DFT results

Ir (Fm$\bar{3}$m, #225), [100] tensile test at a constant confining pressure of 4 GPa, other stresses relaxed, stress and strain measured from the hydrostatically compressed state | r²SCAN (remark: past the first instability in r2SCAN) | bond length d of the most stretched Ir–Ir pair at a tensile strain of 27.5%: 3.039 angstrom | bond length d of the most stretched Ir–Ir pair at a tensile strain of 30%: 3.073 angstrom | bond length d of the most stretched Ir–Ir pair at a tensile strain of 32.5%: 3.108 angstrom